First-principles data

[DFT (PBEsol)] Rb3KZn2Pb2 (Pm, no. 6): lowest optical phonon at the zone centre (negative if imaginary) = 33.05 cm⁻¹
[r2SCAN meta-GGA] Ba2TlPCl2 (P-6m2, no. 187), uniaxially strained by -0.75% along [1-100]: lowest optical phonon at the zone centre (negative if imaginary) = 26.07 cm⁻¹
[DFT (PBEsol)] Nb5VCoCu (Pmm2, no. 25): lowest optical phonon at the zone centre (negative if imaginary) = 117.3 cm⁻¹
[MACE-MPA-0 (machine-learned potential)] AgZnGaSe3 (Cm, no. 8): lowest optical phonon at the zone centre (negative if imaginary) = 38.82 cm⁻¹
[EAM (force field)] WCuAl (Imma, no. 74): lowest optical phonon at the zone centre (negative if imaginary) = 47.63 cm⁻¹
[HSE12s] MgCl2, two-dimensional (2D) nanosheet, biaxially strained in plane by -0.5%: lowest optical phonon at the zone centre (negative if imaginary) = 158.1 cm⁻¹
[PET-OMat-S (machine-learned potential)] Ti2Au2AlIn (P-4m2, no. 115): lowest optical phonon at the zone centre (negative if imaginary) = 84.94 cm⁻¹
[DFT (PBEsol)] Li2Ga2Se3Te (C2, no. 5): lowest optical phonon at the zone centre (negative if imaginary) = 59.03 cm⁻¹, mean electronic relative permittivity = 6.487, long-wavelength refractive index (mean over directions) = 2.547
[MACE-MPA-0 (machine-learned potential)] GaAlSb2 (Cm): lowest optical phonon at the zone centre (negative if imaginary) = 44.31 cm⁻¹
[MACE-MPA-0 (machine-learned potential)] Sn3Cd3S2Te4 (Pm): lowest optical phonon at the zone centre (negative if imaginary) = -42.10 cm⁻¹
[r2SCAN+D3(BJ)] C4Cl3CoO4Ge (R3), at 0.5 GPa: lowest optical phonon at the zone centre (negative if imaginary) = 61.42 cm⁻¹
[HSE06 hybrid DFT] TiNi6Si (P4/mmm, no. 123): lowest optical phonon at the zone centre (negative if imaginary) = 146.2 cm⁻¹
[SevenNet-0 (machine-learned potential)] BaLiZnAl (R3m, no. 160): lowest optical phonon at the zone centre (negative if imaginary) = 67.19 cm⁻¹
[DFT (PBEsol)] K2GeCl6 (I4/m, no. 87): lowest optical phonon at the zone centre (negative if imaginary) = 25.07 cm⁻¹
[DFT (PBEsol)] MgNbFeAl (F-43m, no. 216): lowest optical phonon at the zone centre (negative if imaginary) = 195.1 cm⁻¹, birefringence (extraordinary less ordinary index) = 0.000
[SevenNet-0 (machine-learned potential)] BaSrScFeO6 (F-43m, no. 216) (remark: not the ground state): lowest optical phonon at the zone centre (negative if imaginary) = 81.32 cm⁻¹